Calculations on O'3-NaNiO2 in C2/m (double counting: following, kelvin: 600) with r2SCAN+DMFT at 600 K yield a smaller of the magnetic-ion shares of the valence and conduction band edge states in DMFT, taken as 0 when no gap exists or a wide band sets it of 54 %.